Calculated properties

formula; symmetry; theory; formation enthalpy [eV atom⁻¹]
Mn3Ni2O24P6W; P1, #1; r²SCAN+U; -2.20